[r2SCAN+U] FeSnO3(OH) in No. 26: spin polarisation of a current along its best direction = 0.0 %, largest altermagnetic splitting = 0.00 eV, mean altermagnetic splitting = 0.000 eV, lead of the best altermagnetic order over the best other = -10.5 meV per magnetic atom
[DD-r2SCANH with spin-orbit coupling] cubic BaZrO3 in No. 221: excess of the least direct gap over the band gap by DD-r2SCANH = 0.23 eV
[r2SCAN+D4] AgBiTeI2 in No. 156: net magnetic moment = 0.00 μB/atom
[r2SCAN meta-GGA] rhodium boride Rh5B in No. 63: density = 11.57 g/cm³, energy above competing phases = 50 meV/atom, cohesive energy = 5.67 eV/atom, states at Fermi level = 1.34 per eV per atom
[r2SCAN meta-GGA] Zr5Ti3Mo2Cu2 in P4mm (remark: the magnetic order is undecided): largest atomic moment = 0.30 μB, magnetisation = 0.05 T, size of the spin polarisation at Fermi level = 1 %, lead of parallel spins over the best other order = 0.3 meV per magnetic atom
[DFT (PBE)] C15 GdPt2: largest atomic moment = 6.95 μB, magnetisation = 0.00 T, size of the spin polarisation at Fermi level = 0.0 %, lead of parallel spins over the best other order = -2 meV per magnetic atom; vs experimental value: saturation moment per atom 2.26 μB
[r2SCAN meta-GGA] intermetallic LuAu2Cd in No. 225: formation energy = -0.69 eV/atom
[r2SCAN meta-GGA] Er2O2(SO4) in No. 121: formation energy = -2.92 eV/atom
[r2SCAN+rVV10] ThFe2Br in P-3m1: density = 7.78 g/cm³, energy above competing phases = 52 meV/atom, cohesive energy = 5.00 eV/atom, states at Fermi level = 0.63 per eV per atom
[r2SCAN meta-GGA] lead tantalum oxide PbTa2O6 in No. 166: density = 9.06 g/cm³, cohesive energy = 6.74 eV/atom
[r2SCAN+rVV10] sodium iron sulfide NaFeS2 in No. 1: largest atomic moment = 3.52 μB, magnetisation = 0.00 T, lead of parallel spins over the best other order = -373 meV per magnetic atom
[r2SCAN+U] RbKMnAl4O9 in No. 8: net magnetic moment = 0.00 μB/atom
[HSE06 hybrid DFT] Hg3SbAsS3 in No. 143: calculated least direct gap = 2.42 eV, calculated band gap with spin-orbit coupling = 2.04 eV
[r2SCAN meta-GGA] sodium oxide Na2O2 in No. 71: bulk modulus = 52 GPa
[r2SCAN+rVV10] GdAg2 in I4/mmm: largest atomic moment = 7.14 μB, magnetisation = 0.00 T, size of the spin polarisation at Fermi level = 0.0 %, lead of parallel spins over the best other order = -13 meV per magnetic atom
[r2SCAN meta-GGA] rubidium copper vanadium sulfide Rb2Cu3V2S8 in No. 5: formation energy = -0.95 eV/atom